Task: estimate the the study of doping limits (r2SCAN+rVV10, against HSE06's band edges) result for Ag$_4$Se$_4$Zr in I-42m, no. 121.
Answer: E$_C$ − E$_F$ at the n-type doping limit 0.68 eV and p-type Fermi-level pinning energy above the valence-band maximum 0.44 eV

Task: estimate the the study of doping limits (r2SCAN+rVV10, against HSE06's band edges) result for delafossite silver indium oxide.
Answer: E$_C$ − E$_F$ at the n-type doping limit -0.73 eV and p-type Fermi-level pinning energy above the valence-band maximum -0.32 eV

Task: estimate the the study of doping limits (r2SCAN+rVV10, against HSE06's band edges) result for zirconium diiodide (ZrI$_2$) in Pmn2$_1$, no. 31.
Answer: E$_C$ − E$_F$ at the n-type doping limit -0.725 eV

Q: What does the study of doping limits (r2SCAN+rVV10, against HSE06's band edges) give for C$_3$La$_2$N$_6$ in C2/m, no. 12?
A: The E$_C$ − E$_F$ at the n-type doping limit is -0.11 eV and the p-type Fermi-level pinning energy above the valence-band maximum is 1.54 eV.

Q: What does the study of doping limits (r2SCAN+rVV10, against HSE06's band edges) give for BiCl$_2$O$_2$Tb in P4mm, no. 99?
A: The E$_C$ − E$_F$ at the n-type doping limit is 0.37 eV and the p-type Fermi-level pinning energy above the valence-band maximum is 0.66 eV.

Q: What does the study of doping limits (r2SCAN+rVV10, against HSE06's band edges) give for zinc-blende magnesium telluride?
A: The E$_C$ − E$_F$ at the n-type doping limit is -0.04 eV, the p-type Fermi-level pinning energy above the valence-band maximum is 0.31 eV and the max(n-type doping limit below CBM, p-type doping limit above VBM) is 0.31 eV.

Q: What does the study of doping limits (r2SCAN, against HSE06's band edges) give for wurtzite-derived Mg$_2$N$_3$Sb?
A: The E$_C$ − E$_F$ at the n-type doping limit is -0.63 eV, the p-type Fermi-level pinning energy above the valence-band maximum is 0.89 eV and the max(n-type doping limit below CBM, p-type doping limit above VBM) is 0.89 eV.

Q: What does the study of doping limits (r2SCAN, against HSE06's band edges) give for Ba2Lu2O5 in Ima2?
A: The E$_C$ − E$_F$ at the n-type doping limit is 0.32 eV and the p-type Fermi-level pinning energy above the valence-band maximum is 0.32 eV.

Q: What does the study of doping limits (r2SCAN+rVV10, against HSE06's band edges) give for Ba$_3$P$_4$Sn$_2$ in P2$_1$/c, no. 14?
A: The E$_C$ − E$_F$ at the n-type doping limit is -0.35 eV and the p-type Fermi-level pinning energy above the valence-band maximum is -0.12 eV.

Task: estimate the the study of doping limits (r2SCAN+rVV10, against HSE06's band edges) result for Al$_2$Te$_6$Zn$_3$ in R3, no. 146.
Answer: E$_C$ − E$_F$ at the n-type doping limit 1.17 eV and p-type Fermi-level pinning energy above the valence-band maximum 0.41 eV

Task: estimate the the study of doping limits (r2SCAN, against HSE06's band edges) result for Ba$_2$CuIO$_2$ in P2$_1$/m, no. 11.
Answer: E$_C$ − E$_F$ at the n-type doping limit 0.97 eV

Q: What does the study of doping limits (r2SCAN, against HSE06's band edges) give for Ca$_3$O$_8$Ta$_2$ in I4$_1$/a, no. 88?
A: The E$_C$ − E$_F$ at the n-type doping limit is 0.73 eV and the p-type Fermi-level pinning energy above the valence-band maximum is 2.09 eV.